Simulation summary

a pair of neutral Be and Ni atoms in vacuum (lowest-lying state found, unrestricted orbitals) was studied in scalar-relativistic r2SCAN, where its net number of unpaired spins (0.1 Å apart) equals 2, its net number of unpaired spins (0.125 Å apart) equals 2, its net number of unpaired spins (0.15 Å apart) equals 2, its net number of unpaired spins (0.2 Å apart) equals 2, its net number of unpaired spins (0.25 Å apart) equals 2 and its net number of unpaired spins (0.3 Å apart) equals 2.

Within ωB97M-V/C-PCM//B3LYP-D4, the breaking of the Si-N bond by H₂F₃⁻(aq) in SiN_x modeled as the cluster Si(NH₂)₂F-NHSiH₃ (3 additional explicit water molecules, 1 M etchant, associative mechanism) (remark: this method missed its lab check) is found to have a Gibbs energy of the reactant complex relative to the separated reactants (25 °C) of 30.6 kJ/mol, a Gibbs energy of the first transition state relative to the separated reactants (Si-F forms, 25 °C) of 50.3 kJ/mol, a Gibbs energy of the first intermediate relative to the separated reactants (adduct, 25 °C) of -28.6 kJ/mol, a Gibbs energy of the second transition state relative to the separated reactants (H transfer, 25 °C) of -2.5 kJ/mol, a Gibbs energy of the second intermediate relative to the separated reactants (adduct, 25 °C) of -27.3 kJ/mol and a Gibbs energy of the third transition state relative to the separated reactants (Si-O forms, 25 °C) of 1.2 kJ/mol.

Within r2SCAN+rVV10 with HSE06 band edges, interstitial Ta in 1T-HfS2 (space group P-3m1) (remark: a lower state may be missing; spin-orbit coupling matters here, and is left out; less sure for a partly filled d or f shell) is found to have a transition level above valence band (+3/+2) of 1.09 eV, a transition level below conduction band (+3/+2) of 0.77 eV, a transition level above valence band (+2/+1) of 1.35 eV and a transition level below conduction band (+2/+1) of 0.50 eV.

Within PBE0-D3(BJ)//ωB97X-D3(BJ), gaseous W(CO)3 (name: tricarbonyltungsten) (remark: not checked against measurements) is found to have a vertical ionization energy of 8.17 eV, an adiabatic ionization energy of 8.10 eV, a vertical electron affinity of 1.77 eV, an adiabatic electron affinity of 1.84 eV and an anion vertical detachment energy of 1.89 eV.

[CrCl₃(H₂O)₃] in aqueous solution (six-coordinate octahedral, total spin 3/2) was studied in ωB97M-V/SMD//B3LYP-D4 with no outer waters, where its HOMO energy equals -9.750 eV, its LUMO energy (may be a diffuse state) equals -0.406 eV, its continuum solvation energy equals -135.2 kJ/mol and its dipole moment equals 9.68 D.

Within transition-state theory on PBEsol with r2SCAN+rVV10's prefactor, an isolated Cu adatom on Cu(100) with in-surface Au at a concentration of 1/4 ML (remark: not checked against measurements; the added element's arrangement is assumed; the prefactor is assumed, and may be tenfold off) is found to have a rate per path of exchange with a surface atom (25 °C) of 31 s⁻¹, a rate per path of exchange with a surface atom (100 °C) of 5200 s⁻¹, a rate per path of exchange with a surface atom (250 °C) of 1.8e+06 s⁻¹ and a rate per path of exchange with a surface atom (400 °C) of 4.6e+07 s⁻¹.

Within r2SCAN-D4//ωB97X-D3(BJ), the gas-phase dissociative ionization e⁻ + Zr(OMe)4(OH2) → Zr(OMe)4⁺ + H2O + 2 e⁻ (remark: not checked against measurements) is found to have a thermochemical threshold energy at 0 K of 9.08 eV.

Randomly placed B atoms on C sites in TaC (space group Fm-3m) (12.0 per 100 lattice sites, or 24% of the C sites) was studied in LDA on PBEsol geometries, where its density of states at the Fermi level equals 0.29 states/(eV atom).